Simulation summary

* α-cristobalite SiO2(101) with 4.9 single silanols per nm², band of the O-H stretch of hydrogen-bonded OH bonded to Ta (one mode per cell) at the reacting site before the step Ta-O-H* + HfCl4 → Ta-O-HfCl3* + HCl (earlier: TaCl5 binds at O-H and loses Cl as HCl, then H2O replaces the grafted group's Cl with OH, releasing HCl (four times)), 1.6 nm² cell: DFT (PBEsol) (remark: not checked against measurements) IR band intensity per simulation cell (electric field along the surface normal) 210 km/mol